Crystal	Space group	Case	experiment	Functional	Remark	Result
RhSnS	P21/c	Rh vacancy	-	DFT-HSE06	-	(0/+1) charge transition level above the VBM 0.13 eV; (0/+1) charge transition level below the CBM 0.43 eV
SiB3	Imma	N on Si's site, site 8i at 0.23 0.25 0.56	-	DFT-HSE06	further charges may be stable	(-1/0) charge transition level above the VBM 1.11 eV; (-1/0) charge transition level below the CBM 1.07 eV
TiZrCa2Si2O10	P-1	Mn_Zr	-	r²SCAN with HSE06 band edges	further charges may be stable	(+1/+2) charge transition level above the VBM 0.63 eV; (0/+1) charge transition level above the VBM 1.27 eV; (0/+1) charge transition level below the CBM 3.74 eV
germanium	-	Ti_i	-	r²SCAN with HSE06 band edges	-	(+1/+2) charge transition level above the VBM 0.12 eV; (+1/+2) charge transition level below the CBM 0.64 eV
PbAs2O6	P-31m	Mn_As	-	r²SCAN with HSE06 band edges	further charges may be stable	(-1/0) charge transition level above the VBM 0.39 eV; (-1/0) charge transition level below the CBM 3.47 eV
Te2SeO7	Pmn21	interstitial Cu	-	r²SCAN+rVV10 with HSE06 band edges	further charges may be stable	(+2/+3) charge transition level above the VBM 0.02 eV; (+2/+3) charge transition level below the CBM 4.53 eV
sodium hydrogen phosphoramidate	P6_3	V_O	-	DD-RSH-CAM	further charges may be stable	(0/+2) charge transition level above the VBM 4.53 eV; (0/+2) charge transition level below the CBM 5.46 eV
chalcopyrite CuInS2	I-42d	interstitial S	-	DFT-HSE06	-	(0/+1) charge transition level above the VBM 0.03 eV; (0/+1) charge transition level below the CBM 1.17 eV
La2BaO4	Fd-3m	substitutional vanadium impurity at the La site	-	r²SCAN with HSE06 band edges	further charges may be stable	(-2/-1) charge transition level above the VBM 4.46 eV; (-2/-1) charge transition level below the CBM 0.38 eV; (-3/-2) charge transition level above the VBM 4.76 eV; (-3/-2) charge transition level below the CBM 0.07 eV
tilasite (CaMgAsO4F)	-	Mo_As	-	DD-RSH-CAM	-	(-1/0) charge transition level above the VBM 6.77 eV; (-1/0) charge transition level below the CBM 2.07 eV
Ca6Sb2AsP	P2_1/c	C_Sb	-	DD-RSH-CAM	-	(+2/+3) charge transition level above the VBM 0.31 eV; (+2/+3) charge transition level below the CBM 1.57 eV; (-1/0) charge transition level above the VBM 1.15 eV; (-1/0) charge transition level below the CBM 0.73 eV
diantimony triselenide	C2/m	Se_Sb, site 4i at 0.11 0 0.45	-	DFT-HSE06	-	(-1/+1) charge transition level above the VBM 0.28 eV; (-1/+1) charge transition level below the CBM 0.55 eV
stannite-type InZn2CuS4	-	V_Zn	-	DFT-HSE06	further charges may be stable	(-2/-1) charge transition level above the VBM 0.70 eV; (-2/-1) charge transition level below the CBM 1.34 eV
orthorhombic barium metatitanate	-	O_i	-	DD-RSH-CAM	further charges may be stable; By its imaginary polar vibration the perfect crystal would distort at 0 K, and these numbers are for the undistorted form	(0/+1) charge transition level above the VBM 1.28 eV; (0/+1) charge transition level below the CBM 3.65 eV; (-2/0) charge transition level above the VBM 3.55 eV; (-2/0) charge transition level below the CBM 1.38 eV
half-Heusler PtDySb	-	V_Sb	-	DD-RSH-CAM	4f levels left out	(0/+1) charge transition level above the VBM 0.14 eV; (0/+1) charge transition level below the CBM 0.54 eV
theta-aluminum(III) oxide	-	Hf_Al-V_O complex	-	DFT-HSE06	at or just beyond a band edge in HSE06	(-3/-1) charge transition level above the VBM 6.72 eV; (-3/-1) charge transition level below the CBM -0.15 eV
chalcopyrite CdSiSb2	-	Pm_Cd	-	DFT-HSE06	further charges may be stable; 4f levels left out	(-1/+1) charge transition level above the VBM 0.88 eV; (-1/+1) charge transition level below the CBM 0.06 eV
Zr3N4	Pnma	Ta on Zr's site, site 4c at 0.07 0.25 0.12	-	r²SCAN with HSE06 band edges	further charges may be stable	(0/+1) charge transition level above the VBM 1.98 eV
Na8GeAs4	Fd-3m	H_i	-	DD-RSH-CAM	further charges may be stable	(-1/+1) charge transition level above the VBM 0.97 eV; (-1/+1) charge transition level below the CBM 0.07 eV
beta-aluminium trifluoride	-	Ge_Al, site 8d at 0.25 0.25 0	-	r²SCAN with HSE06 band edges	further charges may be stable	(-1/+1) charge transition level above the VBM 6.59 eV; (-1/+1) charge transition level below the CBM 3.67 eV
ZrHf3O8	I-42m	Nb_Zr	-	r²SCAN with HSE06 band edges	-	(0/+1) charge transition level above the VBM 4.17 eV; (0/+1) charge transition level below the CBM 1.99 eV; (-1/0) charge transition level below the CBM 1.56 eV
chalcopyrite SnBeAs2	-	H_i	-	DFT-HSE06	-	(-1/+1) charge transition level above the VBM 0.86 eV; (-1/+1) charge transition level below the CBM 0.47 eV
1T-hafnium(IV) selenide	P-3m1	Nb_Hf	-	DFT-HSE06	-	(0/+1) charge transition level above the VBM 0.41 eV; (0/+1) charge transition level below the CBM 0.77 eV; (-1/0) charge transition level above the VBM 0.86 eV; (-1/0) charge transition level below the CBM 0.32 eV
baddeleyite (zirconium(IV) oxide)	-	H_i-O_i complex	-	DFT-HSE06	-	(+1/+3) charge transition level above the VBM 0.82 eV; (+1/+3) charge transition level below the CBM 4.46 eV
zinc-blende GeSi	F-43m	Ag_Ge	-	DD-RSH-CAM	-	(-2/-1) charge transition level above the VBM 0.96 eV; (-2/-1) charge transition level below the CBM 0.04 eV
γ-gallium monoselenide	R3m	V_Se, site 3a at 0 0 0.48	-	r²SCAN+rVV10 with HSE06 band edges	further charges may be stable	(-1/0) charge transition level above the VBM 1.06 eV; (-1/0) charge transition level below the CBM 0.78 eV; (-2/-1) charge transition level above the VBM 1.35 eV; (-2/-1) charge transition level below the CBM 0.49 eV
Tl3BSe3	P21/m	interstitial B	-	DD-RSH-CAM	further charges may be stable	(+1/+3) charge transition level above the VBM 0.37 eV; (+1/+3) charge transition level below the CBM 0.93 eV; (0/+1) charge transition level above the VBM 0.69 eV; (0/+1) charge transition level below the CBM 0.61 eV; (-1/0) charge transition level above the VBM 0.96 eV; (-1/0) charge transition level below the CBM 0.34 eV
rhombohedral lanthanum aluminium oxide	-	F_O-N_O complex	-	DFT-HSE06	the host may rearrange around F_O–N_O(+3)	(+3/+4) charge transition level above the VBM 1.11 eV; (+3/+4) charge transition level below the CBM 4.36 eV
β-gallium sesquioxide	-	Ge_Ga, site 4i at 0.09 0 0.29	Ga2O3 (β, C2/m): defect level below the conduction band 30 meV (for Ge, donor, Ga site, temperature-dependent Hall effect)	r²SCAN with HSE06 band edges	further charges may be stable	(0/+1) charge transition level above the VBM 4.15 eV
CdI2-type stannic selenide	-	N_Se	-	r²SCAN+rVV10 with HSE06 band edges	-	(-1/0) charge transition level above the VBM 0.78 eV; (-1/0) charge transition level below the CBM 0.53 eV
Hf2Ba3O7	I4/mmm	Nb_Hf	-	r²SCAN with HSE06 band edges	further charges may be stable	(0/+1) charge transition level above the VBM 4.08 eV; (0/+1) charge transition level below the CBM 1.11 eV; (-1/0) charge transition level below the CBM 0.53 eV; (-2/-1) charge transition level below the CBM 0.28 eV
Bi2Si3O9	P6_3/m	C_O, site 12i at 0.08 0.66 0.61	-	r²SCAN with HSE06 band edges	-	(-1/+1) charge transition level above the VBM 2.43 eV; (-1/+1) charge transition level below the CBM 2.65 eV